a-ZrO2 with a largely disordered Re3Ca metal gate
functional: r²SCAN
remark: a learned potential made the glass; this method failed its lab check
EWF: 3.583 eV

a-HfO2 with a crystalline IrW metal gate, interfacial oxygen 7 nm⁻²
functional: r²SCAN
remark: a learned potential made the glass; this method failed its lab check
EWF: 5.372 eV

a-ZrO2 with a crystalline MoNbN2 metal gate, interfacial oxygen 2 nm⁻²
functional: r²SCAN
remark: a learned potential made the glass; this method failed its lab check
EWF: 4.313 eV

a-ZrO2 with a Re3Rh metal gate
functional: r²SCAN
remark: a learned potential made the glass; this method failed a lab check: effective work function on HfO₂
EWF: 4.284 eV

a-HfSiO4 with a crystalline Ta3ZrN4 metal gate, interfacial oxygen 2 nm⁻²
functional: r²SCAN
remark: a learned potential made the glass; this method failed its lab check
EWF: 5.582 eV

a-HfSiO4 with a crystalline Ta3ScN4 metal gate, interfacial oxygen 4.5 nm⁻²
functional: r²SCAN
remark: a learned potential made the glass; this method failed its lab check
EWF: 4.928 eV

a-HfO2 with a CdNb metal gate
functional: r²SCAN
remark: a learned potential made the glass; this method failed a lab check: effective work function on HfO₂
EWF: 3.742 eV

a-HfO2 with a crystalline WYN2 metal gate, interfacial oxygen 4.5 nm⁻²
functional: r²SCAN
remark: a learned potential made the glass; this method failed its lab check
EWF: 3.906 eV

a-ZrO2 with a Co3Hf metal gate
functional: r²SCAN
remark: a learned potential made the glass; this method failed a lab check: effective work function on HfO₂
EWF: 4.003 eV

crystalline TaWN2 on amorphous HfO2 with 4.5 O/nm² between them
functional: r²SCAN
remark: a learned potential made the glass; this method failed its lab check
EWF: 4.690 eV

Ta3Ru on amorphous ZrO2
functional: r²SCAN
remark: a learned potential made the glass; this method failed a lab check: effective work function on HfO₂
EWF: 4.004 eV

a-Al2O3 with a crystalline AgW metal gate, interfacial oxygen 4.5 nm⁻²
functional: r²SCAN
remark: a learned potential made the glass; this method failed its lab check
EWF: 4.610 eV

a-Al2O3 with a crystalline Ir3Hf metal gate, interfacial oxygen 4.5 nm⁻²
functional: r²SCAN
remark: a learned potential made the glass; this method failed its lab check
EWF: 4.940 eV

a-HfO2 with a crystalline Nb3Ag metal gate, interfacial oxygen 4.5 nm⁻²
functional: r²SCAN
remark: a learned potential made the glass; this method failed its lab check
EWF: 4.040 eV

a-Al2O3 with a crystalline HfNbN2 metal gate
functional: r²SCAN
remark: a learned potential made the glass; this method failed its lab check
EWF: 4.916 eV

a-Al2O3 with a Fe3Ni metal gate
functional: r²SCAN
remark: a learned potential made the glass; this method failed a lab check: effective work function on HfO₂
EWF: 4.399 eV